Simulation summary

Within evGW0@r²SCAN, CaAgRbH<sub>4</sub> (I4mm) (lattice fixed to that of RbKCaH<sub>4</sub>) is found to have a calculated E<sub>g</sub>^dir of 4.156 eV.
Within TASK, BiBa<sub>2</sub>SbO<sub>6</sub> (C2/m) (+1% uniaxial deformation along [100]) is found to have a calculated E<sub>g</sub>^dir of 3.779 eV.
InYAgNaI<sub>6</sub> (R3) was studied in hybrid DFT (HSE06), where its calculated E<sub>g</sub>^dir equals 3.364 eV.
Within r²SCANh, Zn<sub>2</sub>Be<sub>3</sub>SeTe<sub>4</sub> (R3m) (-2.25% [11-20] uniaxial strain, lateral dimensions fixed) is found to have a calculated E<sub>g</sub>^dir of 2.199 eV.
Within evGW0@r²SCAN, Cd<sub>3</sub>BeS<sub>2</sub>Se<sub>2</sub> (R3m) ((10-10) plane strained biaxially by -0.5%) is found to have a calculated E<sub>g</sub>^dir of 2.016 eV.
Al<sub>2</sub>Ga<sub>2</sub>In<sub>3</sub>As<sub>7</sub> (R3m) was studied in M05, where its calculated E<sub>g</sub>^dir equals 1.733 eV.
Within DFT (r2SCAN), ZrSn2S2Se4 (P3m1) (-1.2% uniaxial strain along [0001]) is found to have a calculated E<sub>g</sub>^dir of 1.233 eV.
IrLiK<sub>2</sub>Cl<sub>6</sub> (I4/m) was studied in HSE12s, where its calculated E<sub>g</sub>^dir equals 3.599 eV, its directionally averaged hole effective mass (harmonic mean) equals 2.689 m0, its shear modulus (VRH average) equals 9.70 GPa, its VRH-averaged elastic modulus E equals 25.87 GPa, its C11 equals 46.05 GPa and its C12 equals 14.98 GPa.
ZrGe<sub>2</sub>C<sub>3</sub> (Imm2) (lattice fixed to that of ZrSi<sub>2</sub>C<sub>3</sub>) was studied in DFT (PBEsol), where its calculated E<sub>g</sub>^dir equals 0.562 eV.
Within hybrid DFT (HSE06), GaB<sub>2</sub>NAs<sub>2</sub> (P3m1) is found to have a calculated E<sub>g</sub>^dir of 0.866 eV.
CaSrO<sub>4</sub> (C2) (+3% biaxial strain in (001), no Poisson relaxation) was studied in hybrid DFT (HSE06), where its calculated E<sub>g</sub>^dir equals 5.427 eV, its ΔE vs. the undeformed cell equals 13.54 meV/atom and its mean in-plane stress (negative in compression) equals 5.134 GPa.
GaTlSSe (C2/m) (-3% uniaxial deformation along [100]) was studied in MS2, where its calculated E<sub>g</sub>^dir equals 1.121 eV.
Within HISS, copper aluminum ditelluride (CuAlTe<sub>2</sub>) (I-42d) is found to have a calculated E<sub>g</sub>^dir of 2.616 eV. In experiments on it, the band gap is 2.06 eV.
Mg3Nb2O8 (R-3m) (on the lattice of Mg3V2O8) was studied in DFT (PBEsol), where its calculated E<sub>g</sub>^dir equals 4.373 eV.
Zn<sub>2</sub>Mg<sub>2</sub>S<sub>3</sub>Te (Amm2) (under an applied pressure of 1 GPa) was studied in TASK, where its calculated E<sub>g</sub>^dir equals 2.627 eV.
KSrI3 (Cmcm) was studied in sX-LDA, where its calculated E<sub>g</sub>^dir equals 4.199 eV.
Be2CuInTe4 (I-42m) (on the lattice of Be2CuGaTe4) was studied in hybrid DFT (HSE06), where its calculated E<sub>g</sub>^dir equals 2.172 eV.
Al<sub>5</sub>P<sub>2</sub>As<sub>3</sub> (I-4m2) ((110) plane strained biaxially by -1%) was studied in PBE0, where its calculated E<sub>g</sub>^dir equals 2.831 eV.
Within hybrid DFT (HSE06), zinc-blende ZnS (F-43m) is found to have a calculated E<sub>g</sub>^dir of 3.386 eV. Experiment gives it a band gap of 3.6 eV (sphalerite).
Pb<sub>3</sub>MgSeSTe<sub>2</sub> (Pm) was studied in HSEsol, where its calculated E<sub>g</sub>^dir equals 1.535 eV.
Within OFR2, GaAlB2N4 (Amm2) (+1.6% biaxial strain in the (001) plane) is found to have a calculated E<sub>g</sub>^dir of 3.154 eV.
Within HSE03, InAl4Sb5 (I-4m2) (-2.4% biaxial strain in the (001) plane) is found to have a calculated E<sub>g</sub>^dir of 1.582 eV.
Within HSE03+SOC, Ga2Al3P3Sb2 (R3m) is found to have a calculated E<sub>g</sub>^dir of 0.156 eV.
Within PBE0, CsRb2AgF4 (Imm2) is found to have a calculated E<sub>g</sub>^dir of 4.762 eV.